Relaxed structures from a DFT study of a recoiling O atom in InGaZnO4; layered, Ga/Zn-ordered structure, axes b < a < c, bonded to 1 Ga and 3 In, 182-atom cell at 0 K, 65° from pointing at a bonded neighbour, on a line that passes 0.7 Å from the O atom 4.5 Å ahead

They can include metastable forms, forms that only their symmetry keeps from distorting, and reference structures, such as a clean host or a free molecule. Many lattices were held, and may come from another functional. Learned potentials proposed many of the starting structures, and made any amorphous part.

A supercell after a recoil (26 Ga, 26 In, 104 O and 26 Zn atoms), relaxed in r2SCAN:
182
Lattice="-9.5233 -3.3002 -8.601 7.7656 -6.6004 -8.5974 3.7603 -9.9006 8.5998" pbc="T T T"
Zn -0.702 -9.895 -15.952
O -3.697 -8.302 -14.075
O -0.847 -9.936 -13.968
In 0.172 -8.263 -13.069
In 0.136 -11.556 -12.931
In -2.734 -9.921 -12.928
O 1.109 -9.879 -11.966
O 1.087 -13.19 -11.876
O 3.876 -8.257 -11.857
O -1.767 -8.248 -11.931
O -4.563 -6.603 -11.892
O -1.771 -11.52 -11.744
Ga -1.803 -8.261 -10.102
Zn 1.114 -9.927 -10.023
Ga 4.013 -8.254 -9.956
Zn 1.114 -6.579 -10.024
Zn 1.067 -16.506 -9.914
Zn 1.089 -13.193 -9.884
Zn -4.633 -6.616 -9.902
Ga -7.525 -4.962 -9.851
Ga -1.761 -11.552 -9.801
Ga 3.972 -11.515 -9.837
O 3.064 -13.181 -9.637
O 3.03 -9.867 -9.58
O -0.002 -8.26 -9.557
O 3.03 -6.644 -9.605
O 0.07 -14.847 -9.521
O 0.096 -11.51 -9.493
O -2.635 -9.831 -9.546
O -5.651 -8.256 -9.533
O -2.626 -6.696 -9.534
O -5.667 -4.976 -9.547
O 4.529 -8.24 -8.031
O 4.006 -14.845 -7.709
O -1.795 -11.575 -7.679
O 4.002 -11.551 -7.668
Ga 0.073 -8.262 -7.65
O -7.495 -4.972 -7.673
O -1.772 -4.971 -7.653
O 0.98 -16.519 -7.57
O 0.995 -13.198 -7.566
O -4.73 -9.911 -7.597
O 6.86 -9.931 -7.631
O -4.721 -6.62 -7.588
O 6.849 -6.614 -7.633
Zn 2.968 -16.495 -7.377
Ga 0.072 -14.859 -7.404
Ga 5.863 -11.546 -7.371
O 0.896 -9.888 -7.416
Ga -5.634 -8.266 -7.354
O 0.911 -6.641 -7.447
Ga -5.644 -4.972 -7.396
Zn -2.805 -13.229 -7.282
Zn 2.981 -13.218 -7.302
Ga 0.042 -11.577 -7.319
Zn -2.758 -9.892 -7.281
Zn -2.752 -6.63 -7.264
Ga 0.058 -4.959 -7.312
Zn 2.824 -10.092 -7.22
Ga 6.169 -8.276 -7.204
Zn 2.829 -6.439 -7.209
O -1.613 -8.262 -6.962
O 3.471 -8.267 -7.048
O 0.054 -14.852 -5.458
O 5.844 -14.851 -5.466
O -5.696 -4.962 -5.45
O 2.936 -16.496 -5.394
O 0.075 -11.577 -5.376
O 5.858 -11.549 -5.427
O 5.881 -8.294 -5.381
O -5.696 -8.245 -5.421
O 0.096 -4.982 -5.383
O -2.823 -13.218 -5.309
O 2.931 -13.227 -5.317
O -2.91 -9.978 -5.294
O 8.665 -9.911 -5.298
O -2.918 -6.533 -5.279
O -2.803 -3.275 -5.302
O 2.849 -10.013 -5.21
O 2.862 -6.524 -5.2
In 1.022 -16.503 -4.445
In 6.785 -16.504 -4.377
In -1.994 -8.257 -4.417
In 3.877 -8.268 -4.392
In -4.738 -3.309 -4.39
In -1.852 -14.857 -4.275
In 3.909 -14.874 -4.341
In 1.034 -13.261 -4.301
In 6.798 -13.225 -4.311
In -1.863 -11.568 -4.294
In 3.941 -11.604 -4.28
In -4.782 -9.924 -4.286
In -7.623 -8.256 -4.307
In -4.782 -6.58 -4.254
In -1.864 -4.948 -4.309
In 3.946 -4.936 -4.253
In 1.043 -3.273 -4.337
In 6.802 -9.931 -4.195
In 1.084 -10.054 -4.068
In 1.079 -6.48 -4.07
O 4.869 -16.544 -3.368
O -0.88 -9.807 -3.399
O -0.885 -6.711 -3.386
O 4.901 -13.252 -3.295
O -0.864 -13.207 -3.289
O -6.669 -9.905 -3.291
O 4.864 -9.901 -3.304
O 4.909 -6.639 -3.298
O -0.827 -3.373 -3.317
O 1.985 -14.93 -3.181
O 7.726 -14.885 -3.179
O -3.783 -11.559 -3.177
O 7.746 -11.589 -3.163
O -3.819 -8.254 -3.185
O 1.96 -8.262 -3.207
O -3.804 -4.91 -3.168
O 2.022 -11.692 -3.11
O 2.032 -4.853 -3.114
O -1.879 -1.657 -1.402
Zn -0.886 -13.228 -1.312
Zn 4.847 -13.225 -1.306
Ga -3.767 -11.547 -1.252
Zn -0.907 -9.872 -1.347
Zn 4.846 -9.922 -1.315
Zn -0.925 -6.6 -1.335
Zn 4.869 -6.606 -1.305
Zn -0.88 -3.321 -1.324
Ga 2.007 -14.896 -1.238
Ga 7.716 -14.889 -1.239
Ga 1.988 -11.608 -1.172
Ga 7.731 -11.573 -1.223
O 1.07 -9.933 -1.165
Ga 1.985 -8.265 -1.224
Ga -3.793 -8.242 -1.244
Ga 2.011 -4.935 -1.183
O 6.829 -9.901 -1.069
O 1.064 -6.595 -1.131
O 1.077 -13.27 -1.009
O -4.664 -13.207 -1.027
O 6.814 -13.228 -1.027
O -1.895 -11.539 -0.978
O -4.715 -9.9 -1.044
O -1.931 -8.246 -0.964
O 1.086 -3.297 -0.998
O 3.857 -14.899 -0.909
O 9.577 -14.869 -0.914
O 3.854 -11.579 -0.908
O 3.844 -8.258 -0.94
O -1.935 -4.956 -0.944
O 7.729 -14.87 0.919
O 1.975 -11.552 0.891
O 7.735 -11.56 0.901
O -3.74 -11.531 0.885
O 1.976 -8.272 0.866
O 2.03 -4.999 0.912
O -0.987 -13.211 0.996
O -0.967 -9.884 0.982
O 4.756 -9.914 1.029
O -0.984 -6.593 0.995
O 4.746 -13.227 1.065
Ga -1.883 -11.541 1.146
Ga 9.597 -14.889 1.179
Ga 3.835 -11.563 1.245
Ga 3.852 -8.255 1.205
Ga -1.903 -8.245 1.189
Zn 0.976 -13.22 1.326
Zn 6.727 -13.203 1.315
Zn 0.978 -6.616 1.303
Zn 1.059 -3.335 1.313
Zn 0.98 -9.915 1.351
O -1.915 -11.552 3.081
O 3.814 -8.238 3.136
O 3.816 -11.549 3.177
O 6.722 -13.203 3.299
O 0.95 -9.928 3.307
O 0.926 -6.61 3.279
In 4.791 -9.894 4.256
In 1.898 -8.258 4.285
In 1.913 -11.557 4.442
O 2.93 -9.843 5.274
O 5.744 -11.544 5.416
Zn 2.882 -9.892 7.261
